Crystal	Space group	Theory	MFP above which phonons contribute half of κL at 600 K from the Boltzmann transport equation with r²SCAN+U [nm]	Four-phonon contribution to the total scattering rate of heat-carrying phonons at 600 K (BTE, r2SCAN+U) [%]
MgCr2O4	Cmcm	r2SCAN+U	13.7	19.1